DFT results

r2SCAN run on interstitial Sb in amorphous TiSi, inserted into the largest voids, then relaxed, average over sites (remark: a learned potential made the glass) finished: electrons lost by Sb at its resting site (Bader analysis) = -0.90 e, V_Bader(Sb) at the energy minimum = 24.9 Å³, magnetic moment of Sb at its equilibrium site = 0 μ_B, d_min(Sb–X) at rest, X = any neighbouring atom = 2.64 angstrom
LAK on r²SCAN geometries run on amorphous oxide of In and Ga in the atomic ratio 2:1, O atom (bonded to 2 In and 2 Ga; 2.66 Å from the defect) at an O vacancy holding one H (charge +1; as H on metal; the missing O was bonded to 2 In and 1 Ga; nearest metals Ga at 1.9 Å, In at 2.3 Å, In at 2.6 Å, In at 3.2 Å and In at 3.4 Å) (remark: such values missed their lab check; a learned potential made the glass; the sign means little, as η is near 1) finished: ¹⁷O quadrupole coupling constant (C_Q) = 2.24 MHz
PBEsol run on cubic Al3Li in Pm-3m, cubic, Cl interstitial defect (remark: not checked against measurements; a lower pair with a displaced host atom isn't counted) finished: ΔE_f relative to the most stable Cl site (Al-rich limit set by E_f = 0 for a native defect) = 0.75 eV, ΔE_f relative to the most stable Cl site (Li-rich limit set by E_f = 0 for a native defect) = 0.86 eV, ΔE_f relative to the most stable Cl site (midpoint chemical potentials) = 0.81 eV
DD-RSH-CAM run on ZrSiO4 in I41/amd, Ta on Si's site (remark: this method missed its lab check on levels) finished: PL band width W(300 K) for hole capture by the 0 state = 0.80 eV
HSE06-D3(BJ)//r²SCAN+rVV10 with a ωB97M-V cluster correction run on (101) surface of α-cristobalite SiO2 with 4.9 Q³ silanols per nm², reaction O-H* + Sn(OMe)4 → O-Sn(OMe)3* + MeOH (first ligand exchange), slab area 1.63 nm² per cell (remark: not checked against measurements) finished: pre-reaction adsorption energy (negative = energetically favorable) = -1.71 eV, energy of reaction ΔE_r (reactants and products both separated) = -1.06 eV, relative energy of the adsorbed product state before desorption (separated reactants = 0) = -1.85 eV, gaseous product desorption energy = 0.78 eV
HSE06 ΔSCF on r²SCAN+rVV10 geometries run on p(2×2) asymmetric-dimer reconstruction of clean Si(100), N atom (bonded to 2 C and Ta, and to Si of the surface; one of 2 alike) of intact adsorbed Ta(NtBu)(NEt2)3, 0.42 nm⁻² coverage (remark: not checked against measurements; at best metastable, as a reacted form is lower) finished: N 1s binding energy shift with respect to N bonded to 2 C and Ta in gas-phase TBTDET = 1.29 eV
r²SCAN+rVV10 run on hexagonal wurtzite Al0.67Sc0.33N(0001) slab between the Ti-terminated (111) surfaces of two TiN electrodes shorted together, 8 cation planes thick, ordered alloy with zigzag chains of the rarer cation, rock-salt TiN strained to fit the film, abrupt single-domain model, polarized from bottom to top, with one N vacancy in the outermost layer at the top interface, one per 55 Å², neutral cell, planes counted from the interface that the polarization points away from (remark: not checked against measurements; the electrode is strained by up to 5.6%) finished: defect-induced band-edge shift in cation plane 7 (referenced to E_F) = -0.45 eV, defect-induced band-edge shift in cation plane 8 (referenced to E_F) = -0.43 eV
HSE06 run on wurtzite aluminium nitride in P63mc, hexagonal, complex formed by substitutional Zr on the Al site and substitutional Mg on the Al site, charge -1, spin 1/2, about Cs symmetry, nucleus: Zr with 5 N at 1.99 to 2.73 Å, part of the defect and with the most spin (remark: not checked against measurements) finished: ⁹¹Zr nuclear quadrupole coupling constant (NQCC) = -25.9 MHz, η_Q = 0.43
transition-state theory on PBEsol run on a single Ti adatom on Zr(0001) (remark: the same calculation in r2SCAN+rVV10 missed its lab check on barriers; only a scale, as the barrier is under 3 kT) finished: single-path hopping rate in the most favourable direction at 25 °C = 1.8e+11 s⁻¹, single-path hopping rate in the most favourable direction at 100 °C = 2.7e+11 s⁻¹, single-path hopping rate in the most favourable direction at 250 °C = 4.5e+11 s⁻¹, single-path hopping rate in the most favourable direction at 400 °C = 5.9e+11 s⁻¹
r²SCAN+rVV10 run on hydroxylated wurtzite ZnO(0001), with 5.6 bridging OH per nm², reaction O-H* + In(acac)3 → O-In(acac)2* + Hacac (first ligand exchange), 1.08 nm² cell (remark: not checked against measurements; the polar slab has an unscreened field) finished: E_rxn (separated products vs. separated reactants) = -0.70 eV, reaction energy from separated reactants to separated products, best site found = -0.86 eV, energy change from separated reactants to products still adsorbed on the surface = -1.91 eV, product desorption energy = 1.21 eV
r²SCAN+rVV10 run on amorphous InGaZnO4 slab bearing 6.9 OH per square nanometer of surface, band of the antisymmetric Zn-O stretch of O bonded to Al and two Zn (mixed with the skeletal bend at Al bonded to two Cl and two O; one mode per cell) at the reacting site before the step O-H* + O-AlCl2* → (O)2AlCl* + HCl (earlier: AlCl3 monomer binds at O-H and loses Cl as HCl), supercell cross-section 1.2 nm² (remark: not checked against measurements; one small patch, and a learned potential made the glass; other bonds also changed, which the equation doesn't show) finished: IR intensity per cell from the dynamic dipole normal to the surface = 0.8 km/mol
r²SCAN on r²SCAN+rVV10 geometries run on glassy GeSe2, reaction Ge-Se + HBr → Ge-Br + H-Se of one molecule with one Ge-Se bond, for one representative 2.65 Å Ge–Se bond, attacked Ge coordinated by 3 Se, leaving Se by 3 Ge, at 97° and 105° to the breaking bond (remark: barely checked against measurements; a learned potential made the glass; probably about 0.2 eV too low, to judge by coupled cluster on molecules; the attacked bond doesn't fully break) finished: saddle-point energy (isolated molecule + pristine glass taken as zero) = 1.35 eV, E_a (from the molecule's lowest state next to the bond) = 0.97 eV
r2SCAN run on Cl diffusion along the Σ17 (410)[001] symmetric tilt grain boundary in fcc Cu (remark: this method missed its lab check; may depend on the cell's width) finished: Cl interstitial/interstitialcy migration energy, [001] direction = 0.69 eV
r²SCAN+rVV10 + harmonic transition-state theory on rescaled r²SCAN geometries and vibrations run on hexagonal TaSi2 (tantalum disilicide) in P6222, hexagonal, interstitial B (B_i) diffusion, easiest diffusion direction, lying in (001) (remark: not checked against measurements; most of the impurity would be trapped at vacancies, so a measured diffusivity would be lower) finished: log10 diffusivity (m²/s, T = 100 °C) = -33.5, log10 diffusivity (m²/s, T = 400 °C) = -21.1, log10 diffusivity (m²/s, T = 800 °C) = -15.3, effective activation energy of diffusivity, −k_B d(ln D)/d(1/T), at 400 °C = 2.06 eV, log₁₀ of the diffusivity prefactor in m²/s at 400 °C = -5.7
RPBE-D3//r²SCAN+rVV10 run on InMe3 adsorbed on bare monoclinic ZrO2(001), 0.93 intact molecules per nm² (remark: not checked against measurements; the surface is metastable, as it has a lower form) finished: adsorption energy, defined as E(adsorbate/surface) − E(surface) − E(free adsorbate) = -1.05 eV
harmonic transition-state theory on RPBE//rev-vdW-DF2 run on reaction Sc(Me-amd)3* → Sc(CH3NC(CH3)NCH2)(Me-amd)2* + H* on Al/Sc-terminated Al3Sc(111) precovered with 2.5 CH3CH(CH2)CH3 per nm², 2.03 nm² cell, Me-amd: N,N'-dimethylacetamidinate (remark: may be too fast, as any rise to the separated fragments isn't counted) finished: log10(s_r) at 300 °C, with s_r the reactive sticking coefficient without blocking by the layer = -41.8